First-principles data

Calculations on Y4ScPt3 (I4/mcm) with r2SCAN yield a formation energy of -1.1 eV per atom. With HSE06, we obtain for La4Gd2O9 (C2/m) a formation energy of -3.5 eV per atom. Calculations on K3IrO4 (I4/mmm) with r2SCAN yield a formation energy of -1.4 eV per atom. With r2SCAN, we obtain for SrGd2HfO6 (Cmc21) a formation energy of -3.5 eV per atom. With r2SCAN, we obtain for HfTi2SbN2 (P6_3/mmc) a formation energy of -1.4 eV per atom. Calculations on Ca2YAgHg2O6 (P21/m) with r2SCAN+rVV10 yield a formation energy of -2.1 eV per atom. With r2SCAN+rVV10, we obtain for TlGeCl3 (Pna2_1) a formation energy of -1.1 eV per atom. With r2SCAN, we obtain for Zn(NH2)2 (I-43m) a formation energy of -0.3 eV per atom. In experiments on Zn(NH2)2 (I41/acd), the formation enthalpy is -35 kcal/mol (powder). Calculations on CrOs2Ir4 (P6_3/mmc) with r2SCAN yield a formation energy of 0.0 eV per atom. With r2SCAN, we obtain for PbCd3Ti4O12 (R-3) a formation energy of -2.5 eV per atom. With r2SCAN, we obtain for KTi9Nb3Al2Sn2Bi2 (C2/m) a formation energy of -0.3 eV per atom. Calculations on Zr3Tl2C2 (P-3m1) with r2SCAN yield a formation energy of -0.7 eV per atom.